First-principles data

aluminum (Fm-3m, No. 225), fully relaxed (111)[1-10] shear deformation by RPBE (remark: not checked against measurements; in r2SCAN an instability sets in before the peak) => engineering shear strain at the peak stress 19.6 %